When the H–La complex (H$_\text{i}$–La$_\text{Zr}$) in HfZrO$_4$ (No. 7) (polar orthorhombic phase, Hf and Zr in alternate (001) planes, charge 0, C1 symmetry, atom: the defect's H, with 1 O, 1 Hf, 1 Zr and 1 La as neighbours) is calculated with r2SCAN meta-GGA, the distance H···O (to the nearest acceptor that the O-H faces) is 1.91 Å, the distance O···O (to the nearest acceptor that the O-H faces) is 2.61 Å and the angle O-H···O (to the nearest acceptor that the O-H faces) is 127 degrees.